Calculated properties

At the r2SCAN+rVV10 level, a single Mo adatom on Cu(100) with Zr in a quarter of its top layer (remark: functionals disagree on its spin; the added element's arrangement is assumed) shows a d_min(adatom–Cu) at the saddle point of the lowest-energy hopping path of 2.37 angstrom, an adatom z coordinate at the saddle point of the easiest hop, with the clean surface's topmost atom at z = 0 of 1.26 angstrom, a Bader charge at the saddle point of the lowest-barrier hop of -0.43 e and a magnitude of the adatom's Hirshfeld spin moment at the transition state of the lowest-barrier hop of 0.00 μB.